Calculated properties

## one Ir atom adsorbed on a monolayer of h-BN
r²SCAN+rVV10 results
remark: this method missed its lab check on barriers; the search for paths was incomplete; functionals disagree on its spin
surface migration energy by the hopping mechanism, easiest direction: 0.171 eV